DFT results

Calculations on LaMg₁₆Al₁₂ (I4̄3m, no. 217) with DFT (r2SCAN) yield a formation energy per atom of -0.07 eV/atom.

Calculations on Rb₄CePu₃S₈ (R3̄m, no. 166) with r²SCAN+rVV10 yield a density-of-states mass of conduction electrons of 15 m_0, a 300 K effective density of conduction-band states NC of 1.5e+21 cm^-3, an energy difference from the first conduction band to the next with the same spin of 0.00 eV, an exchange splitting between the conduction band minima of the two spin channels of 0.77 eV, a m*_DOS,h of 13 m_0 and an effective density of states for holes at T = 300 K of 1.2e+21 cm^-3.